First-principles data

r2SCAN meta-GGA run on monoclinic VMo3O6 in Pc finished: largest atomic moment = 1.48 μB, magnetisation = 0.00 T, size of the spin polarisation at Fermi level = 0.0 %